Q: What does r²SCAN give for Ag4SiO4 (space group P42/n) (remark: without LO-TO splitting)?
A: The highest-frequency Γ mode without LO–TO splitting is 884 1/cm.

Q: What does r2SCAN+rVV10 give for SbSiTe3 (space group R-3, #148) (remark: without LO-TO splitting)?
A: The highest-frequency Γ mode without LO–TO splitting is 499 1/cm.

Task: estimate the r2SCAN+rVV10 result for MgHg4S5 (space group P3m1) (remark: without LO-TO splitting).
Answer: highest-frequency Γ mode without LO–TO splitting 377 1/cm

Q: What does r²SCAN give for Hg2P3Cl (space group C2/c, #15) (remark: without LO-TO splitting)?
A: The highest-frequency Γ mode without LO–TO splitting is 462 1/cm.

Task: estimate the r²SCAN result for RhPdAgF6 (space group P42nm, #102) (remark: has imaginary modes; without LO-TO splitting).
Answer: highest-frequency Γ mode without LO–TO splitting 504 1/cm

Task: estimate the r2SCAN+rVV10 result for C12H12Na2O14Rb2 (space group P-1, #2) (remark: has imaginary modes; without LO-TO splitting).
Answer: highest-frequency Γ mode without LO–TO splitting 3537 1/cm

Task: estimate the r²SCAN result for Ga2Ni6Dy3 (space group Im-3m, #229) (remark: without LO-TO splitting).
Answer: highest-frequency Γ mode without LO–TO splitting 265 1/cm

Q: What does r2SCAN+rVV10 give for SnSO4 (space group P-1, #2) (remark: without LO-TO splitting)?
A: The highest-frequency Γ mode without LO–TO splitting is 1139 1/cm.

Q: What does r²SCAN give for TiAg2TeO6 (space group R3, #146) (remark: without LO-TO splitting)?
A: The highest-frequency Γ mode without LO–TO splitting is 669 1/cm.

Q: What does r2SCAN+rVV10 give for La2Te4SeS (space group Amm2, #38) (remark: without LO-TO splitting)?
A: The highest-frequency Γ mode without LO–TO splitting is 229 1/cm.

Task: estimate the r2SCAN+U result for WTaMnO6 (space group P42nm, #102) (remark: without LO-TO splitting).
Answer: highest-frequency Γ mode without LO–TO splitting 869 1/cm

Q: What does r2SCAN+U+rVV10 give for MoCoSeO6 (space group P21212, #18) (remark: has imaginary modes; without LO-TO splitting)?
A: The highest-frequency Γ mode without LO–TO splitting is 996 1/cm.

Q: What does r²SCAN give for Ir2TiBa3O9 (space group P63/mmc, #194) (remark: without LO-TO splitting)?
A: The highest-frequency Γ mode without LO–TO splitting is 755 1/cm.

Q: What does r2SCAN+U give for BiMgCo3O8 (space group R-3m) (remark: without LO-TO splitting)?
A: The highest-frequency Γ mode without LO–TO splitting is 653 1/cm.

Task: estimate the r2SCAN+rVV10 result for SnHg2Se4 (space group I-4, #82) (remark: without LO-TO splitting).
Answer: highest-frequency Γ mode without LO–TO splitting 237 1/cm

Q: What does r2SCAN+rVV10 give for francisite (BiCu3O8Se2Cl) (remark: without LO-TO splitting)?
A: The highest-frequency Γ mode without LO–TO splitting is 835 1/cm.